DFT results

MS2 run on YSiO (space group R-3m), neutral O vacancy, 24-atom cell, from the pure elements (remark: doubtful: it includes the strain energy of another functional's geometry) finished: defect formation enthalpy ΔH_f = 6.35 eV
DFT-r2SCAN run on trigonal HfNbCN (space group P3m1), neutral Vac_Nb (next to 3 C and 3 N), 32-atom simulation cell, with respect to the elemental phases finished: defect formation enthalpy ΔH_f = 4.32 eV
PET-OMat-S (machine-learned potential) run on tetragonal PtCu6Zn (space group P4/mmm), neutral Zn_Cu (site 1 of 2), 32-atom simulation cell, with respect to the elemental phases finished: defect formation enthalpy ΔH_f = -0.28 eV
DFT-PBEsol run on triclinic Pb6STe5 (space group P-1), neutral Vac_Pb (next to 2 S and 4 Te), 24-atom simulation cell, with respect to the elemental phases finished: defect formation enthalpy ΔH_f = 1.93 eV